Simulation summary

## Ge (Fd-3m) doped with 0.781 at.% substitutional S (3.4×10²⁰ cm⁻³), periodically repeated neutral dopants, lattice constants fixed at the undoped r2SCAN values, no SOC, L-point conduction band edge
HSE06 on r²SCAN geometries results
remark: not checked against measurements; its carriers are neither clearly free nor bound
shift on doping of the lowest level into which the conduction band edge splits: -0.762 eV
spectral weight of the lowest level into which the conduction band edge splits: 8 %
shift on doping of the second-lowest level into which the conduction band edge splits: -0.047 eV
spectral weight of the second-lowest level into which the conduction band edge splits: 79 %
shift on doping of the third-lowest level into which the conduction band edge splits: 0.216 eV
spectral weight of the third-lowest level into which the conduction band edge splits: 9 %

## MgZnO₂:Sn (Pmc2₁, No. 26) with Sn substituting for 3.12% of the Mg (6.6×10²⁰ cm⁻³), chemically ordered alloy, periodic neutral impurities, r2SCAN lattice of the undoped host, spin-orbit coupling neglected
LAK on r²SCAN geometries results
remark: not checked against measurements; the conduction band edge is ill-defined
shift on doping of the lowest level into which the conduction band edge splits: -1.321 eV
spectral weight of the lowest level into which the conduction band edge splits: 21 %
shift on doping of the second-lowest level into which the conduction band edge splits: 0.275 eV
spectral weight of the second-lowest level into which the conduction band edge splits: 77 %

## 2H-WS₂ (P63/mmc) substitutionally doped with technetium to 7.7×10²⁰ cm⁻³ (4.17% of the tungsten sites), bulk layered material, dopants in the neutral charge state, periodically repeated, pristine-host r2SCAN+rVV10 cell, C2v (mm2) point symmetry at the dopant site, without SOC
TASK on r²SCAN+rVV10 geometries results
remark: not checked against measurements; another form is close in energy, and other methods may prefer it
shift on doping of the lowest level into which the conduction band edge splits (minority spin): -0.311 eV
spectral weight of the lowest level into which the conduction band edge splits (minority spin): 13 %
shift on doping of the second-lowest level into which the conduction band edge splits (minority spin): -0.110 eV
spectral weight of the second-lowest level into which the conduction band edge splits (minority spin): 15 %
shift on doping of the third-lowest level into which the conduction band edge splits (minority spin): 0.031 eV
spectral weight of the third-lowest level into which the conduction band edge splits (minority spin): 59 %

## MgZnO2 (Pmc21) with Zr on 12.5% of the Mg sites (2.6×10²¹ cm⁻³), ordered alloy, periodic array of neutral dopants, at the undoped r2SCAN lattice, site symmetry m, no spin-orbit coupling
TASK on r²SCAN geometries results
remark: not checked against measurements; the host is distorted throughout the cell; another form is close in energy, and other methods may prefer it; the conduction band edge is ill-defined
shift on doping of the lowest level into which the conduction band edge splits: -1.032 eV
spectral weight of the lowest level into which the conduction band edge splits: 61 %
shift on doping of the second-lowest level into which the conduction band edge splits: 1.069 eV
spectral weight of the second-lowest level into which the conduction band edge splits: 31 %